compound  space group  system  theory  average volume per atom [Å3/atom]
orthorhombic W3TiC4  Cmmm  -  MACE-MPA-0 (machine-learned potential)  10
Cd3HgSe2Te2  P3m1  -  r²SCAN  32
trigonal Al2NP  P3m1  under biaxial strain of -1% in the (0001) plane  GGA-PBEsol  15
tetragonal Rb2CdO2  I4/mmm  -  r2SCAN+rVV10  24
orthorhombic MgCd2Zn2S5  Imm2  under biaxial strain of -0.5% in the (001) plane  GGA-PBEsol  22
tetragonal Cd3SnSe4  I-42m  uniaxial strain ∥ [100]: -1%  MACE-MPA-0 (machine-learned potential)  33
trigonal SrLaZn2Sb2  P-3m1  -  revTPSS  26
cubic CaPdTe  F-43m  -  LAK  26